Simulation summary

Zr$_5$Ru$_4$In (space group P4/mmm, #123)
functional: DFT (r2SCAN)
mass density: 8.851 g/cm3
mean distance to the closest neighbouring atom: 2.845 Å
length of lattice vector a: 3.244 Å
cell length c: 17.39 Å
average Zr-site bond length (first coordination sphere): 2.974 Å

MnGaSbS (space group R3m, #160)
functional: PET-OMat-S (machine-learned potential)
remark: not the ground state; without LO-TO splitting
ω$_{max}$(Γ): 262 cm-1

MgScInSiO$_6$ (space group R3, #146)
functional: HSE12s
remark: doubtful
hole effective mass (harmonic mean over directions): 1.725 m_e

L21 TaCo$_2$Al, +0.5% biaxial strain in the (001) plane
functional: DFT-PBEsol
mean atomic volume: 12.9 Å³ per atom

Mo2VSi2 (space group P4/mbm), +2.4% biaxial strain in the (001) plane
functional: DFT-PBEsol
N(E) within ~0.2 eV of E$_F$: 0.875 states/eV per atom
strain-induced change in total energy: 14.99 meV/atom
average in-plane stress (σ$_{xx}$ + σ$_{yy}$)/2 (tensile > 0): 7.246 GPa

PdAgSn$_6$ (space group R-3, #148)
functional: DFT (r2SCAN)
ΔH$_f$: 0.03 eV atom⁻¹

TaCuGa$_2$ (space group P4/mmm, #123)
functional: PET-OMat-S (machine-learned potential)
frequency of the lowest Γ-point optical mode (negative values denote imaginary frequencies): 103.0 cm-1

CdAlSbTe (space group R3m, #160)
functional: DFT-PBEsol
mean atomic volume: 31.5 Å³ per atom